When CaTiO₃ in the perovskite structure with 3 Y and 3 Al substituting for Ca and Ti, respectively, per 8 f.u. (one quasi-random cell, stress-free, space group P1, pseudocubic axes a ≤ b ≤ c) is calculated with PBEsol on r2SCAN+rVV10 geometries (remark: this method missed its lab check), the a-axis high-frequency permittivity ε∞ is 5.32, the ε∞ (E ∥ b) is 5.39 and the optical-frequency dielectric constant for E ∥ c is 5.27. We ran DFT-LDA on the Ruddlesden-Popper form of Ca₃Zr₂O₇ ((001) film at -2% biaxial strain, space group Cmc21, the ideal Ruddlesden-Popper cell's axes a ≤ b) (remark: the same calculation in PBEsol on the r2SCAN+rVV10 structure missed its lab check) and found that its a-axis high-frequency permittivity ε∞ is 4.43, its ε∞ (E ∥ b) is 4.43 and its optical-frequency dielectric constant for E ∥ c is 4.34.